DFT results

| Crystal | Symmetry | Theory | Result |
|---|---|---|---|
| K₂HfI₆ | R3̄ | rev-vdW-DF2 | magnetization M 0.00 Bohr magnetons per atom |
| YTiO₃Br | C2/m | r²SCAN | mean atomic volume 15.7 Å³ per atom |
| Ac₂C₂Te | C2/m | r2SCAN+rVV10 | magnetization M 0.00 Bohr magnetons per atom |
| AcPt₂Sn | Pmma | r2SCAN+rVV10 | crystallographic density Dx 13.01 g cm⁻³; E_coh 5.87 eV atom⁻¹; density of states at the Fermi level 0.414 per eV per atom |